DFT results

## Ba4CaO6Sr (space group #12)
MACE-MPA-0 (machine-learned potential) results
remark: doubtful: the cell and its end members may not have kept one structure
mixing energy relative to Ba2SrO3 and Ba2CaO3 in the Immm structure: 2.036 meV per atom